Calculated properties

LAK on r2SCAN geometries gives a Zn atom (bonded to 4 O; 3.68 Å from the defect) at an O vacancy (charge +2; the missing O was bonded to 2 In, 1 Ga and 1 Zn; nearest metals Zn at 2.0 Å, In at 2.4 Å, Ga at 2.6 Å, In at 2.8 Å and Zn at 3.2 Å) in a-InGaZnO$_4$ (cooling rate 3 K/ps) (remark: such values missed their lab check; a learned potential made the glass) a quadrupole coupling C_Q of ⁶⁷Zn of -20.7 MHz.